Computed values

Calculations on Cd substituting for Ag (site 2 of 2) in PtAgO2 in P2/m (1 in 6) with r2SCAN yield a cell length a of 6.203 Å, a lattice parameter b of 3.102 Å, a lattice constant c of 6.334 Å, an average of the 2 shortest interatomic distances from the doping site of 2.144 Å and a change in average atomic volume of 0.204 %.

Calculations on a lead-on-bismuth substitution (site 1 of 2) in MgBiO3 (magnesium bismuth oxide) in R3, #146 (doped with 25% lead) with HISS (remark: doubtful) yield a calculated widest DOS gap near the Fermi level EF of 1.208 eV.

With PBEsol, we obtain for Hf3FeRh2 intermetallic in P4/mmm, #123 a ΔEf of -0.7 eV per atom.

Calculations on HgZn2SSe2 in Cm with PET-MAD-S 1.6 (machine-learned potential) yield a wavenumber of the lowest-lying optical phonon at the Brillouin zone centre (negative if imaginary) of 34.76 cm^-1.

Calculations on the (11-20) facet of Ba2PtNi intermetallic in R3m, #160 (d_slab = 6.5 Å) with HSE06 yield a net magnetic moment μ of 0.3 Bohr magnetons per atom.

Calculations on the (100) surface of Sn2HgS3 in I4/mmm (7.9 Å film) with PBEsol yield an electron affinity of 3.7 eV.

With r2SCAN, we obtain for the (110) surface of TiSnS4 in Imma (5.0 Å film) a mean distance to the closest neighbouring atom of 2.349 Å, a slab thickness between the outermost nuclei of 3.339 Å and a shortest interatomic distance of 2.258 Å.

With PBEsol+DMFT, we obtain for a (0001)-oriented slab of Ti4Al3 intermetallic (ca. 11 Å thick, outermost aluminum exchanged for silicon) a highest long-lived on-site d-electron moment in the paramagnetic (PM) phase of 0.520 μ_B, a maximum equal-time d-shell moment of 1.727 μ_B and a ratio of the quasiparticle effective mass to the band mass of 1.319.